OFR2 run on NbW₈ (I4/mmm) finished: cell volume per atom = 15.9 Å3/atom
r2SCAN run on Mg₂VO₃ (Immm), +1% [010] uniaxial strain finished: cell volume per atom = 9.5 Å3/atom
r2SCAN run on In6N4PAs (P3m1), -1% biaxial strain in the (0001) plane finished: ⟨σ_∥⟩ (tension positive) = -1.887 GPa
HSE06 run on V₂ZrPd₄Ge₂Si₂ (Immm) (remark: doubtful) finished: cell volume per atom = 15.5 Å3/atom
HSE06 run on Li2HgSiS3Se (Cm) finished: calculated band-gap energy = 2.63 eV
DSH run on C2HgN2 (I-42d), +3% shear strain between [110] and [001] finished: calculated lowest direct bandgap = 8.720 eV
MS2 run on magnesium acetylide (P4₂/mnm), ε_biax = +1.6% in the (001) plane, all other strains zero finished: strong-absorption edge at α = 10 × 10⁴ cm⁻¹ = 4.767 eV, reflectivity R(λ = 589 nm) = 13.68 %, 589 nm refractive index = 2.174, extinction coefficient at 589 nm = 0.000, 193 nm refractive index = 2.357, extinction coefficient at 193 nm = 1.945
HSE06 run on LaZnAl (P6₃mc), in the LaZnIn lattice finished: calculated band-gap energy = 0.00 eV
EAM (force field) run on Pd₄AgAu₂ (C2/m) finished: v_t (polycrystal) = 1.666 km s⁻¹, Θ_D (elastic) = 224.5 K
PBEsol run on PtTi (Pnma) finished: mass density = 13.21 g/cc, mean NN distance = 2.644 Å, unit-cell parameter a = 5.061 Å, lattice parameter b = 4.437 Å, lattice parameter c = 5.440 Å, minimum nearest-neighbour distance for Pt = 2.644 Å
PBEsol run on barium hexafluorosilicate (Fm3̄m) finished: average high-frequency dielectric constant = 1.824, directionally averaged long-wavelength refractive index = 1.351, birefringence (n_e − n_o) = 0.000
Tersoff (force field) run on germanium (P4₃2₁2), +1% (001) biaxial strain finished: strain-induced change in total energy = 1.445 meV/atom, ⟨σ_∥⟩ (tension positive) = 1.056 GPa
AM05 run on K2HfPoO6 (Fm-3m) finished: B_0 = 117 GPa
BLYP run on BaCrV₂O₈ (P3̄m1), in the BaMoV₂O₈ lattice finished: net magnetic moment μ = 0.17 μB per atom
SCAN+rVV10 run on InAlB₂P₄ (P3m1), -4.5% (0001) biaxial strain finished: electronic DOS in a window of about ±0.2 eV centered on the Fermi energy = 0.238 states/eV per atom, strain-induced change in total energy = 48.50 meV/atom, ⟨σ_∥⟩ (tension positive) = -10.46 GPa
SCAN+rVV10 run on VCo7 (P-6m2) (remark: doubtful: it includes the strain energy of another functional's geometry) finished: ΔE_f = -0.01 eV/atom
PBEsol run on Co₆LiZnGa₄ (I4/mmm), +1% (100) biaxial strain finished: electronic DOS in a window of about ±0.4 eV centered on the Fermi energy = 0.919 states/eV per atom, strain-induced change in total energy = 2.443 meV/atom, ⟨σ_∥⟩ (tension positive) = 3.341 GPa
PBEsol run on Co₂₁Ga₂B₆ (Fm3̄m), at 4 GPa finished: net magnetic moment μ = 0.67 μB per atom
HSE06 run on Mn₅Au (P6̄2m) finished: electronic DOS in a window of about ±0.2 eV centered on the Fermi energy = 0.634 states/eV per atom, spin polarisation in the vicinity of the Fermi level = -58.36 %, highest spin magnetic moment among all atomic sites = 4.431 Bohr magnetons
r2SCAN run on Au7Ge (Fm-3m) finished: B_0 = 140 GPa
r2SCAN-L run on silver indium telluride (Pmn2₁) finished: electronic DOS in a window of about ±0.4 eV centered on the Fermi energy = 0.084 states/eV per atom
r2SCAN run on HfTa4C3N (Cm), +1% uniaxial strain along [100], other dimensions held finished: reflectivity R(λ = 589 nm) = 59.13 %, 589 nm refractive index = 3.257, extinction coefficient at 589 nm = 3.708, 193 nm refractive index = 2.146, extinction coefficient at 193 nm = 1.839
LDA run on La₅Sb₃ (P6₃/mcm) finished: electronic DOS in a window of about ±0.4 eV centered on the Fermi energy = 0.984 states/eV per atom
r2SCAN run on Cd₂GeSe₄ (Ama2) finished: ΔE_f = -0.46 eV/atom